First-principles data

1. Al2HfMgO6 [R32]: HSEsol theoretical min. direct gap 5.359 eV
2. Mn3Co6Ga2Ge [P-3m1]: LDA theoretical energy gap 0.00 eV
3. Cl6Rb2Sn [P4/mnc]: PBE density ρ 2.939 g/cm^3, mean nearest-neighbour distance 2.721 angstrom, unit cell dimension a 7.364 angstrom, c 10.47 angstrom, average Rb-site bond length (8 nearest neighbors) 3.638 angstrom
4. 2H-Ge, initially hexagonal diamond: MACE-MPA-0 (machine-learned potential) Debye temperature from elastic wave velocities 349.2 K; vs experiment: Ge (phase not stated): Debye temperature = 374 K (low-temperature value)
5. Co3Fe4Ni [P4/mmm]: MEAM (force field) lowest zone-center optical phonon frequency (negative if imaginary) 116.4 cm⁻¹
6. Hf2S8SnTi [Cm], ε_biax = +1.5% in the (100) plane: PBE+D3(BJ) (remark: doubtful: the gap is so narrow that the bands may be inverted) electron effective mass m* 0.54 m_0
7. Mg2Fe21Ge6 [Fm-3m]: PBE net magnetization 1.69 μB per atom
8. C3HfTa2 [Immm], -1.5% equibiaxial strain in (001), other strain components zero: LDA mean nearest-neighbour distance 2.196 angstrom, minimum first-shell distance around Ta 2.195 angstrom, longest Ta bond length in the first coordination shell 2.204 angstrom
9. Ga4TeSe3 [P3m1], at 4 GPa: PBE+D3(BJ) hole effective mass (harmonic mean over directions) 0.158 m_0
10. I2MoP2W [P-6m2], at 4 GPa: PBE+D3(BJ) volume 19.0 Å³ per atom
11. zinc-blende GeSn, at 6 GPa: revPBE volume 27.6 Å³ per atom
12. GaAlBN3 [Cm], at 4 GPa: rev-vdW-DF2 theoretical energy gap 1.45 eV